M-phase (P21/c) HfO2 (001) film with 2 layers of metal ions and vacuum on both sides, each surface carrying 2 added H2O per 26 Å² by r2SCAN+rVV10 (remark: not checked against measurements) => cation layer 1–2 spacing (surface layer = 1, avg. of both sides) 2.638 angstrom
polar o-phase (Pca21) ZrO2 (111) film with 3 layers of metal ions and vacuum on both sides, polar axis [001], coverage of 4 H2O per 46 Å² on each face, with 1 H⁺ per 46 Å² shifted from the positive face to the negative face by r2SCAN+rVV10 (remark: not checked against measurements) => out-of-plane distance between metal-ion layers 1 and 2, numbered from the positively poled face 2.949 angstrom, out-of-plane distance between metal-ion layers 2 and 3, numbered from the positively poled face 2.955 angstrom
polar o-phase (Pca21) Hf0.5Zr0.5O2 (010) film with 8 layers of metal ions and vacuum on both sides, polar c axis, alternating Hf/Zr planes, 2 × (O → 2 F) per 27 Å² surface cell on each side by r2SCAN+rVV10 (remark: not checked against measurements) => cation layer 1–2 spacing (surface layer = 1, avg. of both sides) 2.554 angstrom, cation layer 2–3 spacing (surface layer = 1, avg. of both sides) 2.658 angstrom, cation layer 3–4 spacing (surface layer = 1, avg. of both sides) 2.375 angstrom, cation layer 4–5 spacing (surface layer = 1, avg. of both sides) 2.690 angstrom